wurtzite BeO (P63mc), H on O's site, charge +1, no free-carrier scattering, 1e20 defects/cm³ by PBEsol (partly with r2SCAN force constants) + T-matrix and Boltzmann transport (remark: the same calculation in r2SCAN missed its lab check on dopants that give free carriers) => avg. phonon-defect scattering rate (ΔM only, f = 3 THz) 0.13 ns⁻¹, avg. phonon-defect scattering rate (ΔM only, f = 4 THz) 0.39 ns⁻¹, avg. phonon-defect scattering rate (ΔM only, f = 6 THz) 1.7 ns⁻¹, avg. phonon-defect scattering rate (ΔM only, f = 8 THz) 4.7 ns⁻¹, avg. phonon-defect scattering rate (ΔM only, f = 12 THz) 30 ns⁻¹, avg. phonon-defect scattering rate (ΔM only, f = 16 THz) 51 ns⁻¹
monoclinic HfO2, Nb_Hf, charge +1, no free-carrier scattering, averaged over directions by PBEsol (partly with r2SCAN force constants) + T-matrix and Boltzmann transport (remark: the same calculation in r2SCAN missed its lab check on dopants that give free carriers; the defect's scattering is probably a little low; the host's anharmonic force constants fit less well than usual) => κ_lat(300 K) at a defect concentration of 1×10¹⁷ cm⁻³ 13.1 W/mK, κL at 300 K with 1 × 10¹⁸ defects/cm³ 13.1 W/mK, 300 K lattice thermal conductivity at a defect density of 1E19 cm-3 13.1 W/mK, kph (300 K, defect conc. 1e20 cm⁻³) 12.5 W/mK, κph (T = 300 K, n_def = 1 × 10²¹ cm⁻³) 9.64 W/mK
F-transfer step from adsorbed BF3 to the Mo(111) surface, BF3* → BF2* + F* by RPBE//rev-vdW-DF2 (remark: not checked against measurements) => energy change of the surface reaction, each species adsorbed on its own 0.00 eV
B33 ZrPd, r2SCAN structure, axes a < c < b by PBEsol + Boltzmann transport with a constant mean free path (remark: the same calculation in r2SCAN missed its lab check; the lattice has imaginary phonons at 295 K in one or more functionals) => initial slope dρ_H/dB of the ordinary Hall resistivity for B ∥ a at 295 K (negative if electron-like) -3.64 ×10⁻¹⁰ m³/C, weak-field ordinary Hall coefficient at 295 K with the magnetic field along the b axis 0.831 ×10⁻¹⁰ m³/C, ordinary weak-field Hall coefficient at 295 K with the field along the c axis (negative for electron-like carriers) -3.84 ×10⁻¹⁰ m³/C, 295 K ordinary Hall coeff. (low field, avg. over directions, − for electrons, + for holes) -2.21 ×10⁻¹⁰ m³/C
α-Al2O3 (No. 167), Ga_Al, charge +1, spin 1/2, about C1 symmetry, nucleus: Al with 6 O at 1.84 to 1.96 Å, 1.93 Å from the atom with the most spin by DD-PBE0 on HSE06 geometries => quadrupole coupling constant CQ(²⁷Al) 3.44 MHz, spin-up minus spin-down electron count in the atom's Voronoi cell -0.005 electrons
CH2N* → HCN* + H* on the Si-terminated tetragonal WSi2(112) surface by harmonic transition-state theory on optB88-vdW//rev-vdW-DF2 (remark: the same calculation in rev-vdW-DF2 missed its lab check on barriers; the barrier may be too low, as DFT didn't follow the whole path) => base-10 logarithm of the forward reaction rate constant in s⁻¹ at 200 °C 0.3, base-10 logarithm of the forward reaction rate constant in s⁻¹ at 300 °C 2.6, base-10 logarithm of the forward reaction rate constant in s⁻¹ at 400 °C 4.2
lone Co adatom on an Si-doped Co(0001) surface (1/4 of top-layer sites substituted) by RPBE (remark: the added element's arrangement is assumed) => shortest distance to an Co atom at the most stable adsorption site 2.26 Å, vertical adatom height in the most favourable adsorption site, referenced to the clean surface's outermost atom 1.61 Å, Bader charge at the lowest-energy site -0.07 e, absolute Hirshfeld spin moment of the adatom at its most stable site 1.87 Bohr magnetons
H-saturated Ge(100)-2×1 (two H per dimer, one on each Ge), band of the rock of CH3 bonded to N (mixed with the rock of CH3 bonded to C; the lower in wavenumber of 2 such; 4 modes per cell) at the reacting site after the step Ge-H* + Hf(NEtMe)4 → Ge-Hf(NEtMe)3* + HNEtMe, 1.3 nm² cell by r2SCAN+rVV10 (remark: the product may have lower forms) => harmonic band position averaged over modes with intensities as weights 1108 cm^-1, harmonic vibrational frequency upon H-to-D isotopic substitution 876 cm^-1
90° head-to-tail DW on (101) in o-Hf0.5Zr0.5O2 (Pca2_1), a twin that exchanges a and c, by the operation (c,-b,a), cations ordered in planes that alternate along b by DFT-PBEsol (remark: not checked against measurements) => σDW 557.5 mJ/m², areal energy barrier for the whole domain wall to move by one step, oxygen not leaving its cation tetrahedron 88.9 mJ/m², polarisation change across the wall, with oxygen remaining in its cation tetrahedron 75.7 μC/cm²
intermediate in the insertion reaction MoO2I2 + SiCl2 → MoO2(SiCl2I)I in the gas phase, singlet, with both the old and the new bonds by PBE0-D3(BJ)//ωB97X-D3(BJ) (remark: not checked against measurements) => enthalpy relative to the separated reactants at 298 K -108.2 kJ/mol
inward hopping of N at the Al termination of RuAl(100), the most weakly bound atom of an adsorbed layer of 9.8 N atoms/nm² (7 per cell), with the others left on the surface, from its most stable site on the surface to that up to 2.15 Å deep by rev-vdW-DF2 + harmonic transition-state theory (remark: not checked against measurements) => log₁₀ k (T = 200 °C, k in s⁻¹) -20.0, log₁₀ k (T = 300 °C, k in s⁻¹) -14.2, log₁₀ k (T = 400 °C, k in s⁻¹) -10.1
gaseous Pd(PF3)2, name: bis(trifluorophosphine)palladium by ωB97M-V//ωB97X-D3(BJ) => Pd 4d character of the orbital vacated on vertical ionization 64 %, P 3p character of the orbital vacated on vertical ionization 11 %, P 3s character of the orbital vacated on vertical ionization 8 %, Pd 5s character of the orbital vacated on vertical ionization 8 %, F 2p character of the orbital vacated on vertical ionization 4 %, rms radius of the hole orbital for vertical ionization 1.4 Å